Computed values

Crystal, Space group, Case, Functional, Remark, Result
InGa₂Al₃Sb₆, No. 157, "under uniaxial strain of -3.6% in the [0001] direction, other dimensions fixed", DFT (PBE), -, average nearest-neighbor distance ⟨dNN⟩ 2.661 Å; shortest In nearest-neighbour distance 2.801 Å; longest In–X distance (X = first-shell neighbor) 2.816 Å
In5Al2P2As5, R3m, "+2% uniaxial strain along [0001], other dimensions held", DFT (PBEsol), -, average nearest-neighbor distance ⟨dNN⟩ 2.555 Å; shortest As nearest-neighbour distance 2.479 Å; longest As–X distance (X = first-shell neighbor) 2.677 Å
InHgO, No. 123, at the lattice parameters of InNaO, DFT (PBEsol), -, average nearest-neighbor distance ⟨dNN⟩ 2.271 Å; ⟨d⟩ from the Hg site to its 4 NNs 2.367 Å
TiWS₃Se, No. 156, "+1.5% biaxial strain parallel to (0001), zero out-of-plane strain", PBE+D3(BJ), -, average nearest-neighbor distance ⟨dNN⟩ 2.448 Å; shortest Ti nearest-neighbour distance 2.426 Å; longest Ti–X distance (X = first-shell neighbor) 2.432 Å
Ni₈CO, No. 123, "under uniaxial strain of +3% in the [001] direction, other dimensions fixed", DFT (PBEsol), -, average nearest-neighbor distance ⟨dNN⟩ 1.995 Å; shortest C nearest-neighbour distance 1.820 Å; longest C–X distance (X = first-shell neighbor) 1.850 Å
B2NAs, P3m1, on the lattice of B2NP, DFT (PBEsol), -, average nearest-neighbor distance ⟨dNN⟩ 1.666 Å; ⟨d⟩ from the As site to its 4 NNs 1.912 Å
InGaAlAs₃, No. 156, at the lattice parameters of InGaAlSb₃, DFT (PBEsol), -, average nearest-neighbor distance ⟨dNN⟩ 2.659 Å; ⟨d⟩ from the As site to its 4 NNs 2.712 Å
GaSbSe2Te, -, sheet, DFT (PBEsol), -, average nearest-neighbor distance ⟨dNN⟩ 2.718 Å; height difference Δz between the highest and lowest atoms 6.718 Å; cell length a 3.935 Å; ⟨d⟩ from the Ga site to its 6 NNs 2.752 Å
InGaTe2, Pm, on the lattice of InGaSe2, PBE+D3(BJ), -, average nearest-neighbor distance ⟨dNN⟩ 2.553 Å; ⟨d⟩ from the Te site to its 3 NNs 2.680 Å
MnFePtPd, No. 99, at the lattice parameters of MnFePtNi, DFT (PBEsol), -, average nearest-neighbor distance ⟨dNN⟩ 2.545 Å; ⟨d⟩ from the Pd site to its 14 NNs 2.738 Å
Cd2Zn3S5, R3m, "+3.6% biaxial strain in the (0001) plane, other dimensions held", DFT (PBEsol), -, average nearest-neighbor distance ⟨dNN⟩ 2.401 Å; shortest S nearest-neighbour distance 2.344 Å; longest S–X distance (X = first-shell neighbor) 2.559 Å
low quartz (SiO₂), -, "+1% biaxial strain parallel to (0001), zero out-of-plane strain", DFT (PBEsol), -, average nearest-neighbor distance ⟨dNN⟩ 1.621 Å; shortest Si nearest-neighbour distance 1.621 Å; longest Si–X distance (X = first-shell neighbor) 1.624 Å
Cs₂Sn₂Cl₃Br₃, No. 99, "under uniaxial strain of +1.6% in the [100] direction, other dimensions fixed", DFT (PBE), -, average nearest-neighbor distance ⟨dNN⟩ 3.077 Å; shortest Sn nearest-neighbour distance 2.688 Å; longest Sn–X distance (X = first-shell neighbor) 3.032 Å
SnBi2Sb2Te7, P3m1, "+2.4% biaxial strain in the (0001) plane, other dimensions held", rev-vdW-DF2, -, average nearest-neighbor distance ⟨dNN⟩ 3.131 Å; shortest Bi nearest-neighbour distance 3.110 Å; longest Bi–X distance (X = first-shell neighbor) 3.307 Å
RuIrSi₄, No. 123, "+2% biaxial strain parallel to (110), zero out-of-plane strain", DFT (PBE), -, average nearest-neighbor distance ⟨dNN⟩ 2.503 Å; shortest Ru nearest-neighbour distance 2.501 Å; longest Ru–X distance (X = first-shell neighbor) 2.501 Å
IrCu₃, No. 139, at the lattice parameters of NiCu₃, DFT (PBEsol), -, average nearest-neighbor distance ⟨dNN⟩ 2.492 Å; ⟨d⟩ from the Ir site to its 12 NNs 2.500 Å
Nb₂CN, No. 156, "+3% biaxial strain parallel to (0001), zero out-of-plane strain", DFT (PBEsol), -, average nearest-neighbor distance ⟨dNN⟩ 2.056 Å; shortest Nb nearest-neighbour distance 2.054 Å; longest Nb–X distance (X = first-shell neighbor) 2.115 Å
Ge₂SSe, No. 31, "+2.4% biaxial strain parallel to (010), zero out-of-plane strain", rev-vdW-DF2, -, average nearest-neighbor distance ⟨dNN⟩ 2.518 Å; shortest Se nearest-neighbour distance 2.593 Å; longest Se–X distance (X = first-shell neighbor) 2.606 Å
HfVO₄, No. 65, "under uniaxial strain of -1.5% in the [001] direction, other dimensions fixed", DFT (PBE), -, average nearest-neighbor distance ⟨dNN⟩ 1.961 Å; shortest Hf nearest-neighbour distance 2.056 Å; longest Hf–X distance (X = first-shell neighbor) 2.095 Å
3C-SiC, No. 216, "+4.5% biaxial strain parallel to (001), zero out-of-plane strain", DFT (PBEsol), -, average nearest-neighbor distance ⟨dNN⟩ 1.945 Å; shortest Si nearest-neighbour distance 1.945 Å; longest Si–X distance (X = first-shell neighbor) 1.945 Å
Y3Au4, R-3, on the lattice of Y3Pd4, DFT (r2SCAN), -, average nearest-neighbor distance ⟨dNN⟩ 2.844 Å; average first-shell bond length around the Au site 3.069 Å
NbC₂, No. 191, at the lattice parameters of NbB₂, DFT (PBEsol), -, average nearest-neighbor distance ⟨dNN⟩ 2.000 Å; ⟨d⟩ from the C site to its 3 NNs 1.787 Å
NiCu₃Al₄, No. 123, "+1.5% biaxial strain parallel to (110), zero out-of-plane strain", DFT (PBEsol), -, average nearest-neighbor distance ⟨dNN⟩ 2.535 Å; shortest Al nearest-neighbour distance 2.495 Å; longest Al–X distance (X = first-shell neighbor) 3.027 Å
CrMoO₆, No. 6, at the lattice parameters of WMoO₆, rVV10, doubtful, average nearest-neighbor distance ⟨dNN⟩ 1.739 Å; ⟨d⟩ from the Cr site to its 5 NNs 1.879 Å